Calculated properties

crystal & space group & system & functional & result \\
\hline
Mn7Cu2Bi6Sb2 & No. 164 & - & r²SCAN+rVV10 & magnetic moment 1.59 Bohr magnetons per atom \\
Na2CrSe2 & No. 71 & - & r²SCAN+rVV10 & magnetic moment 0.00 Bohr magnetons per atom \\
AgTe3I & No. 53 & - & r²SCAN+D3 & calculated density 5.98 g/cm3; decomposition energy (negative if stable) 2 meV/atom \\
Mn2C6SbBr & No. 156 & - & r²SCAN+rVV10 & mean atomic volume 16.8 Å3/atom \\
CsCuS2 & No. 71 & - & r²SCAN & formation energy per atom -0.57 eV/atom \\
CaMg4ZnP4 & P3m1 & - & r²SCAN+rVV10 & mean atomic volume 19.6 Å3/atom \\
NiF3 & R-3 & transition: Curie & r²SCAN linear response & Weiss temperature from linear-response exchange parameters 125 K; magnon bandwidth from linear-response theory 50 meV; D_sw (linear response) 183 meV Å² \\
TlAg2CuTe2 & No. 12 & - & HSE06 & calculated minimum direct energy gap 0.70 eV \\
Ba2RhIrN2 & P42/mnm & - & r²SCAN+rVV10 & calculated density 8.09 g/cm3; decomposition energy (negative if stable) -23 meV/atom; atomization energy per atom 5.24 eV/atom; density of states at the Fermi energy 0.19 per eV per atom \\
NbV4C4 & No. 87 & - & GGA-PBEsol & mean atomic volume 10.1 Å3/atom \\
K3Co4F13 & No. 139 & - & PET-OMat, harmonic (on a structure that the potential relaxed and DFT didn't) & lowest Γ-point optical phonon frequency from a machine-learned potential (negative if imaginary) 42 1/cm; highest zone-centre mode wavenumber from an ML force field neglecting LO/TO splitting 707 1/cm; lowest phonon frequency at cell-doubling wavevectors from a machine-learning potential (negative if imaginary) 21 1/cm; wavenumber of the largest imaginary mode from a machine-learned force field (written as negative, 0 if absent) 0 1/cm; phonon ω_max (MLIP) 707 1/cm; mean phonon frequency ⟨ω⟩ (MLIP) 225 1/cm \\
Cs2TiI6 & No. 225 & - & r²SCAN+rVV10 & mean atomic volume 41.3 Å3/atom \\